Simulation summary

compound, symmetry, case, functional, density of states within about 0.4 eV of the Fermi energy [states/eV per atom]
Pt-Cu-Al compound Pt2CuAl, "P4/mmm, tetragonal", "substitutional In impurity at the Cu site, with 25% indium", r²SCAN, 0.230